Computed values

amorphous phase of In-Ga-Zn-O with 1:3:6 cation stoichiometry, O atom (bonded to 1 In and 3 Zn; 2.98 Å from the defect) at two interstitial H from a split H2 (charge 0; as one H on metal and a hydroxyl; the metals nearest to either H are Zn at 1.7 Å, Zn at 1.8 Å, Ga at 2.3 Å, Zn at 2.5 Å and In at 2.7 Å)
functional: LAK on r2SCAN geometries
remark: such values missed their lab check; a learned potential made the glass
electric quadrupole coupling constant C_Q of the O-17 nucleus: -2.29 MHz

amorphous In-Ga-Zn oxide (In:Ga:Zn = 1:4:1), O atom (bonded to 2 Ga and 1 Zn; 2.95 Å from the defect) at an O vacancy holding one H (charge +1; as H on metal; the missing O was bonded to 1 In, 1 Ga and 2 Zn; nearest metals Zn at 1.9 Å, Zn at 1.9 Å, In at 2.2 Å, Ga at 2.5 Å and Ga at 3.6 Å)
functional: r2SCAN meta-GGA
remark: such values missed their lab check; a learned potential made the glass
electric quadrupole coupling constant C_Q of the O-17 nucleus: 3.79 MHz
electric field gradient asymmetry parameter: 0.74

amorphous Ga-Zn mixed oxide with a molar Ga-to-Zn ratio of 1:1, O atom (bonded to 3 Ga at 1.85 to 1.98 Å), defect-free, quenched sample 5
functional: HSE06 on r2SCAN geometries
remark: such values missed their lab check; a learned potential made the glass
electric quadrupole coupling constant C_Q of the O-17 nucleus: 5.47 MHz

amorphous In-Zn mixed oxide with a molar In-to-Zn ratio of 1:2, O atom (bonded to 1 In and 3 Zn; 3.04 Å from the defect) at an O vacancy (charge +2; the missing O was bonded to 1 In and 3 Zn; nearest metals Zn at 1.6 Å, Zn at 2.2 Å, Zn at 2.2 Å, In at 3.2 Å and In at 3.3 Å)
functional: r2SCAN meta-GGA
remark: such values missed their lab check; a learned potential made the glass; includes a lasting rearrangement of the glass
electric quadrupole coupling constant C_Q of the O-17 nucleus: -3.71 MHz
electric field gradient asymmetry parameter: 0.56

amorphous phase of In-Ga-Zn-O with 3:2:1 cation stoichiometry, O atom (bonded to 3 In at 2.08 to 2.27 Å), defect-free, quenched sample 7
functional: HSE06 on r2SCAN geometries
remark: such values missed their lab check; a learned potential made the glass
electric quadrupole coupling constant C_Q of the O-17 nucleus: 4.43 MHz

amorphous Ga-Zn mixed oxide with a molar Ga-to-Zn ratio of 1:2, O atom (bonded to 1 Ga and 2 Zn; 2.39 Å from the defect) at interstitial H (charge -1; as a hydroxyl; nearest metals Ga at 2.5 Å, Zn at 2.6 Å, Ga at 2.7 Å, Zn at 2.7 Å and Zn at 2.7 Å)
functional: LAK on r2SCAN geometries
remark: such values missed their lab check; a learned potential made the glass; metals trap two of the electrons, and in HSE06 such forms are almost never as stable as charge +1
electric quadrupole coupling constant C_Q of the O-17 nucleus: 4.07 MHz

amorphous phase of In-Ga-Zn-O with 2:3:1 cation stoichiometry, O atom (bonded to 1 In and 2 Ga at 1.84 to 2.08 Å), defect-free, quenched sample 6
functional: HSE06 on r2SCAN geometries
remark: such values missed their lab check; a learned potential made the glass; the sign means little, as η is near 1
electric quadrupole coupling constant C_Q of the O-17 nucleus: 3.93 MHz

amorphous In-Ga mixed oxide with a molar In-to-Ga ratio of 1:1, O atom (bonded to 3 Ga; to 1 In and 2 Ga without the defect; 2.65 Å from the defect) at interstitial H (charge -1; as H on metal; nearest metals In at 1.7 Å, Ga at 2.7 Å, In at 2.8 Å, Ga at 2.8 Å and Ga at 3.4 Å)
functional: LAK on r2SCAN geometries
remark: such values missed their lab check; a learned potential made the glass; usually not the lowest form at this charge; the sign means little, as η is near 1
electric quadrupole coupling constant C_Q of the O-17 nucleus: -4.29 MHz

amorphous In-Ga-Zn oxide (In:Ga:Zn = 2:1:2), O atom (bonded to 2 Ga and 2 Zn; to 2 Ga and 1 Zn without the defect; 3.16 Å from the defect) at an O vacancy holding one H (charge -1; as H on metal; the missing O was bonded to 2 In and 2 Zn; nearest metals In at 2.0 Å, Zn at 2.0 Å, In at 2.1 Å, Zn at 2.3 Å and Ga at 3.4 Å)
functional: HSE06 on r2SCAN geometries
remark: such values missed their lab check; a learned potential made the glass; it may ionize in a larger cell; metals trap two of the electrons, and in HSE06 such forms are almost never as stable as charge +1
electric quadrupole coupling constant C_Q of the O-17 nucleus: 3.75 MHz

amorphous In-Ga mixed oxide with a molar In-to-Ga ratio of 1:5, O atom (bonded to 1 In and 2 Ga at 1.85 to 2.01 Å), defect-free, quenched sample 5
functional: HSE06 on r2SCAN geometries
remark: such values missed their lab check; a learned potential made the glass
electric quadrupole coupling constant C_Q of the O-17 nucleus: 5.37 MHz

melt-quenched amorphous InGaZnO4 (quench rate 3 K/ps), O atom (bonded to 3 In and 1 Zn; 3.13 Å from the defect) at an O vacancy (charge +2; the missing O was bonded to 1 In, 1 Ga and 1 Zn; nearest metals In at 2.1 Å, Ga at 2.4 Å, Zn at 2.7 Å, Ga at 3.6 Å and Ga at 3.7 Å)
functional: HSE06 on r2SCAN geometries
remark: such values missed their lab check; a learned potential made the glass; includes a lasting rearrangement of the glass; the sign means little, as η is near 1
electric quadrupole coupling constant C_Q of the O-17 nucleus: -3.17 MHz

amorphous Ga-Zn mixed oxide with a molar Ga-to-Zn ratio of 5:1, O atom (of a hydroxyl; neighbours Ga at 1.94 Å (which has 3 O), Ga at 2.03 Å (6 O), Zn at 2.10 Å (5 O); H at 1.019 Å; 1.02 Å from the defect) at interstitial H (charge -1; as a hydroxyl; nearest metals Zn at 2.5 Å, Ga at 2.5 Å, Ga at 2.6 Å, Ga at 2.6 Å and Ga at 2.8 Å)
functional: HSE06 on r2SCAN geometries
remark: such values missed their lab check; a learned potential made the glass; metals trap two of the electrons
electric quadrupole coupling constant C_Q of the O-17 nucleus: 4.35 MHz
electric field gradient asymmetry parameter: 0.57